We ran PBEsol + Boltzmann transport with a constant mean free path on La2Ir7 (space group R-3m) (r2SCAN structure) (remark: the same calculation in r2SCAN missed its lab check) and found that its apparent carrier density from the size of the mean Hall coefficient at 295 K is 3.17 ×10²² cm⁻³ and its Hall mobility at 295 K per nm of mean free path is 1.24 cm²/(V s). When aqueous-phase rupture of the Ge–O linkage in Ge(OH)3-OSiH3, a cluster mimicking the oxide on SiGe, by the OH⁻ anion (3 further explicit waters, etchant at 1 mol/L, associative path) is calculated with ωB97M-V/SMD//B3LYP-D4 (remark: this method missed its lab check), the electronic energy of the reactant complex relative to the separated reactants is -90.7 kJ/mol, the electronic energy of the first transition state relative to the separated reactants (Ge-O forms and H transfer) is -60.6 kJ/mol, the electronic energy of the intermediate relative to the separated reactants (adduct) is -114.7 kJ/mol, the electronic energy of the second transition state relative to the separated reactants (Ge-O breaks) is -79.5 kJ/mol and the electronic energy of the product complex relative to the separated reactants is -96.4 kJ/mol. When the surface reaction Nb(CH3)3Cl2(ads) + SiH3(ads) → Nb(CH3)3Cl(ads) + SiH3Cl(ads) on Si-terminated NbSi2(10-12) is calculated with optB88-vdW//rev-vdW-DF2 (remark: the same calculation in rev-vdW-DF2 missed its lab check; the barrier may be too low, as DFT didn't follow the whole path), the activation barrier from the separately adsorbed reactants is 1.04 eV. When an O atom (bonded to 2 Ga and 1 Zn; to 1 In, 2 Ga and 1 Zn without the defect; 3.11 Å from the defect) at an O vacancy holding one H (charge -1; as H on metal; the missing O was bonded to 2 In and 1 Zn; nearest metals In at 1.6 Å, In at 1.8 Å, Zn at 2.2 Å, Zn at 2.6 Å and In at 3.4 Å) in low-density non-crystalline InGaZnO4 (mass density 5.24 g/cm³) is calculated with LAK on r2SCAN geometries (remark: such values missed their lab check; a learned potential made the glass; metals trap two of the electrons, and in HSE06 such forms are almost never as stable as charge +1), the quadrupole coupling C_Q of ¹⁷O is 3.96 MHz. When the reaction Ti(N(CH3)2)3(Cp)* → Ti(cyclo[CCHCHCHCH])(N(CH3)2)3* + H* on Si-terminated TiSi(210) (axes b < c < a) is calculated with harmonic transition-state theory on r2SCAN+rVV10//rev-vdW-DF2 (remark: the same calculation in rev-vdW-DF2 missed its lab check on barriers; the barrier may be too low, as DFT didn't follow the whole path), the log10 of the forward rate constant in s⁻¹ (200 °C) is 7.0, the log10 of the forward rate constant in s⁻¹ (300 °C) is 8.0, the log10 of the forward rate constant in s⁻¹ (400 °C) is 8.6, the log10 of the backward rate constant in s⁻¹ (300 °C, per site at unit coverages) is -1.2 and the log10 of the reaction probability per collision from the gas (300 °C) is -0.8. When the H–Mg complex (H_i–Mg_Ga) in beta-gallium(III) oxide (space group C2/m) (in its lowest form at each charge) is calculated with DD-r2SCAN (remark: the supercell may bias an open shell's anisotropy; not checked against measurements), the slope of the formation energy with tensile biaxial strain in the (001) plane (charge +1, Fermi level at the valence band top) is -107 meV/% and the slope of the formation energy with tensile strain under uniaxial stress along [100] (charge +1, Fermi level at the valence band top) is -46 meV/%. When copper substituting for cobalt at the Σ5 (310)[001] symmetric tilt grain boundary in fluorite CoSi2 (one solute atom per 0.89 nm²) is calculated with RPBE (remark: not checked against measurements; the host has moments that may be an artifact; the fracture surfaces are metastable), the Rice-Wang change in the work of separation per solute atom (negative if embrittling) (solute at its most stable site on either fracture surface) is -0.56 eV. When gaseous HfCpH2 (name: (cyclopentadienyl)dihydridohafnium) is calculated with PBE0-D3(BJ)//ωB97X-D3(BJ) (remark: not checked against measurements), the vertical ionization energy is 6.67 eV, the adiabatic ionization energy is 6.30 eV and the vertical electron affinity is 0.24 eV. When vacant O site near the boundary between non-crystalline HfO2 and non-crystalline InGaZn4O7 (2.7 Å into the amorphous InGaZn4O7 from interface 1, total charge 0, reaction: the O vacancy + H2 → 2 H on its cations) is calculated with r2SCAN+rVV10 + transition-state theory with a kT/h prefactor (remark: one path at one site in one model; may include a change elsewhere in the stack; a lower spin state wasn't relaxed; not checked against measurements), the log10 of the zero-point-corrected reverse rate per second (at 125 °C) is 0.9 and the log10 of the zero-point-corrected reverse rate per second (at 400 °C) is 6.0. We ran a collision-limit estimate on ωB97M-V//PBE0-D3(BJ) on the gas-phase reaction CuCl(PF3) → CuCl + PF3 (remark: not checked against measurements; unsure, as CCSD(T) disagrees) and found that its log10 of an upper bound on the high-pressure rate constant in s⁻¹ (200 °C) is 2.4, its log10 of an upper bound on the high-pressure rate constant in s⁻¹ (300 °C) is 5.1 and its log10 of an upper bound on the high-pressure rate constant in s⁻¹ (400 °C) is 7.0. When adsorbed CHOH on the Al-terminated γ-TiAl(110) surface is calculated with optB88-vdW//rev-vdW-DF2 (remark: the same calculation in rev-vdW-DF2 missed its lab check; some starts fell apart, so it may be short-lived), the formation energy (against CH4(g), H2O(g) and H2(g)) is 1.49 eV. When Ge on Si's site next to S on O's site in α-quartz SiO2 (space group P3221) (charge 0) is calculated with r2SCAN (remark: such values missed their lab check), the initial-state O 1s binding-energy shift from the perfect crystal (one atom 2.3 Å from the defect's centre, the lower in value of 2 sorts there) is 0.02 eV, the initial-state O 1s binding-energy shift from the perfect crystal (one atom 2.3 Å from the defect's centre, the higher in value of 2 sorts there) is 0.10 eV, the initial-state O 1s binding-energy shift from the perfect crystal (one atom 2.4 Å from the defect's centre) is 0.23 eV, the initial-state Si 2p binding-energy shift from the perfect crystal (one atom 2.6 Å from the defect's centre) is 0.11 eV, the initial-state O 1s binding-energy shift from the perfect crystal (one atom 3.1 Å from the defect's centre) is 0.05 eV and the initial-state Si 2p binding-energy shift from the perfect crystal (one atom 3.2 Å from the defect's centre) is -0.03 eV. We ran r2SCAN+rVV10 on ZrO2:Mg (9.38 cat%) in the monoclinic P21/c phase with compensating V_O on 4.69% of sites (stress-free, one quasi-random Zr29Mg3O61 cell) (remark: not checked against measurements) and found that its shortest edge of the pseudocubic cell is 5.146 Å, its middle edge of the pseudocubic cell is 5.180 Å and its longest edge of the pseudocubic cell is 5.296 Å. When an O atom (bonded to 1 In and 3 Zn; to 4 Zn without the defect; 3.73 Å from the defect) at an O vacancy (charge 0; the missing O was bonded to 1 In and 3 Zn; nearest metals Zn at 1.4 Å, Zn at 1.8 Å, In at 2.0 Å, Zn at 2.5 Å and Zn at 3.1 Å) in a-InZnO (In:Zn = 1:3) is calculated with r2SCAN (remark: not checked against measurements; a learned potential made the glass; the structure isn't a minimum in HSE06; with the core hole its sign may differ), the initial-state O 1s binding-energy shift (relative to its element's mean in the defect-free film) is 0.42 eV and the initial-state O 1s binding-energy shift (relative to the same atom without the defect) is -0.24 eV. We ran PBE0-D3(BJ) on the gas-phase reaction BCl2(OSiH3) → BCl2 + OSiH3 (remark: not checked against measurements) and found that its bond dissociation enthalpy at 298 K is 600.6 kJ/mol and its reaction entropy at 298 K and 1 bar is 170 J/(mol K). When the gas-phase dissociative electron attachment e⁻ + SiH(OMe) → Si(OMe)⁻ + H is calculated with CCSD(T)//ωB97X-D3(BJ) (remark: not checked against measurements), the thermochemical threshold energy at 0 K is 2.72 eV. We ran r2SCAN on a Ga atom (neighbours O at 1.85, 1.86 and 1.92 Å; nearest metal Zn at 2.85 Å; 1.82 Å from the defect) with the most spin in its sphere at an O vacancy (charge +1; the missing O was bonded to 2 Ga and 1 Zn; nearest metals Zn at 1.8 Å, Ga at 1.8 Å, Ga at 2.9 Å, Ga at 3.2 Å and Ga at 3.2 Å) in amorphous In-Ga-Zn-O (In:Ga:Zn = 1:2:1) (remark: a learned potential made the glass; this form is never the stable one in HSE06) and found that its net s spin on the atom (in its PAW sphere) is 0.114 electrons, its net p spin on the atom (in its PAW sphere) is 0.121 electrons and its net d spin on the atom (in its PAW sphere) is 0.006 electrons. We ran r2SCAN on an O atom (bonded to 2 In and 2 Zn at 2.06 to 2.11 Å) in a-InZnO (In:Zn = 1:5) (defect-free, quenched sample 1) (remark: such values missed their lab check; a learned potential made the glass) and found that its quadrupole coupling C_Q of ¹⁷O is -2.31 MHz and its field-gradient asymmetry η is 0.46. When an interstitial boron impurity just beneath the (110) face of molybdenum (1.8 B atoms/nm², most stable site 2.15 to 4.3 Å deep) is calculated with RPBE on rescaled rev-vdW-DF2 geometries (remark: the same calculation in rev-vdW-DF2 missed its lab check on pure metals), the absorption energy (B taken from gaseous BH3 minus 3/2 H2, negative if exothermic) is 0.59 eV and the energy relative to B on the surface is 1.32 eV. We ran LDA on wurtzite-structure Al0.67Sc0.33N with 16.7% of its cation sites occupied by Y ((0001) film at -3% biaxial strain, one quasi-random Al24Sc16Y8N48 cell, single domain) (remark: the same calculation in r2SCAN+rVV10 missed its lab check) and found that its piezoelectric constant d33,f of a clamped film (along its normal) is 11.65 pm/V. When gaseous LaBr(NH2) (name: amidobromolanthanum) is calculated with ωB97M-V//ωB97X-D3(BJ) (remark: not checked against measurements), the adiabatic ionization energy is 5.30 eV. We ran r2SCAN on the H–Zr complex (H_i–Zr_Hf) in monoclinic hafnia (space group P21/c) (charge -1) (remark: such values missed their lab check, which had only other elements; the frozen core may make Hf's shifts 10 to 20% too large) and found that its initial-state Hf 4f binding-energy shift from the perfect crystal (one atom 2.5 Å from the defect's centre) is -0.36 eV, its initial-state Hf 4f binding-energy shift from the perfect crystal (one atom 2.8 Å from the defect's centre) is -0.19 eV, its initial-state Hf 4f binding-energy shift from the perfect crystal (one atom 3.3 Å from the defect's centre) is -0.19 eV, its initial-state Hf 4f binding-energy shift from the perfect crystal (one atom 3.6 Å from the defect's centre) is -0.43 eV and its initial-state Hf 4f binding-energy shift from the perfect crystal (one atom 4.9 Å from the defect's centre) is -0.31 eV. When the gas-phase reaction PBr → P + Br is calculated with a collision-limit estimate on ωB97M(2)//PBE0-D3(BJ) (remark: not checked against measurements), the log10 of an upper bound on the high-pressure rate constant in s⁻¹ (200 °C) is -14.1, the log10 of an upper bound on the high-pressure rate constant in s⁻¹ (300 °C) is -9.1 and the log10 of an upper bound on the high-pressure rate constant in s⁻¹ (400 °C) is -5.6. We ran r2SCAN + a Boltzmann size-effect model on Cu3Au-type PtCu3 ((111) top surface, current along [10-1], single crystal with fully diffuse surfaces) (remark: not checked against measurements; its bulk resistivity comes from a calculation that missed its lab check) and found that its thin-film resistivity at 295 K (5 nm thick) is 12.3 μΩ cm, its thin-film resistivity at 295 K (10 nm thick) is 7.98 μΩ cm and its thin-film resistivity at 295 K (20 nm thick) is 5.62 μΩ cm.